Q: What does r2SCAN+rVV10 give for UCrSe$_{4}$ [P2/m, #10]?
A: The absolute local spin moment on Cr including SOC is 2.89 Bohr magnetons, the absolute local spin moment on U including SOC is 1.32 Bohr magnetons and the absolute local spin moment on Se including SOC is 0.12 Bohr magnetons.

Task: estimate the r2SCAN+U+rVV10 result for Ga$_{2}$MnBr$_{4}$Cl$_{4}$ [C2/m, #12].
Answer: m*$_{DOS}$ (electrons) 0.59 m₀, effective density of states in the conduction band at 300 K 1.1e+19 cm⁻³, ΔE to next CB (same spin) 0.44 eV, hole mass 16 m₀, hole density-of-states effective mass 12 m₀ and effective density of states in the valence band at 300 K 1.1e+21 cm⁻³

Task: estimate the r2SCAN+U result for UTh$_{4}$O$_{10}$ [R$\bar{3}$m, #166].
Answer: effective density of states in the valence band at 300 K 4.1e+20 cm⁻³, ΔE to next VB (same spin) 0.13 eV and energy separation between the spin-up and spin-down valence-band maxima 2.25 eV

Task: estimate the DFT-r2SCAN result for BiGeF7 [P21].
Answer: single-crystal elastic constant C46 1.2 GPa